Simulation summary

With transition-state theory on HSE06-D3(BJ)//r²SCAN+rVV10, we obtain for the reaction Cr(CO)6 → Cr(CO)5* + CO (neutral ligand's displacement) on hydroxylated α-Al2O3(0001), with 15.3 bridging OH per nm² (1.37 nm² cell) (remark: not checked against measurements; the saddle may be that of another motion) a lg(r/s⁻¹) per free surface site, gas → TS, 1 Torr, 100 °C of -12.1, a lg(r/s⁻¹) per free surface site, gas → TS, 1 Torr, 200 °C of -9.0, a lg(r/s⁻¹) per free surface site, gas → TS, 1 Torr, 300 °C of -7.0, a lg(r/s⁻¹) per free surface site, gas → TS, 1 Torr, 400 °C of -5.6, a log10 k_ads→TS (k in s⁻¹) at 100 °C of -6.9 and a log10 k_ads→TS (k in s⁻¹) at 200 °C of -2.5.